First-principles data

Crystal	Symmetry	Theory	ΔH$_{f}$ [eV per atom]
BaPb$_{2}$P$_{2}$	P$\bar{3}$m1	r2SCAN	-0.45